Computed values

With scalar-relativistic r2SCAN, we obtain for the Zr–Hg pair (neutral atoms, isolated) (most stable electronic state found, E = 0 for the dissociated atoms) (remark: not checked against measurements; r2SCAN's free Zr atom has a configuration that isn't the lowest in CCSD(T)) a potential energy of interaction with the atoms 1.8 Å apart of 10.47 eV, a potential energy of interaction with the atoms 2 Å apart of 4.489 eV, a potential energy of interaction with the atoms 2.2 Å apart of 1.607 eV, a potential energy of interaction with the atoms 2.4 Å apart of 0.264 eV, a potential energy of interaction with the atoms 2.6 Å apart of -0.306 eV and a potential energy of interaction with the atoms 2.8 Å apart of -0.495 eV.
Calculations on Ru(C2H4)Cl(CO)3 adsorbed on Ru(0001) with optB88-vdW//rev-vdW-DF2 (remark: the same calculation in rev-vdW-DF2 missed its lab check; a ligand is bound by another atom than usual; some starts fell apart, so it may be short-lived) yield a formation energy relative to Ru(s), CH$_{4}$(g), H$_{2}$O(g), HCl(g) and H$_{2}$(g) of 3.23 eV.